DFT results

stishovite (SiO2) (space group P42/mnm), -3% uniaxial strain along [100], other dimensions held by DFT-r2SCAN => average nearest-neighbour interatomic distance 1.756 angstrom, shortest O–neighbor distance in the first coordination shell 1.756 angstrom, distance from oxygen to the furthest atom in its first coordination sphere 1.776 angstrom
Br₂NiSe₆ (space group P-1), in the unit cell of PdSe₆Br₂ by r2SCAN+rVV10 => average nearest-neighbour interatomic distance 2.318 angstrom, average of the 4 shortest interatomic distances from the Ni site 2.314 angstrom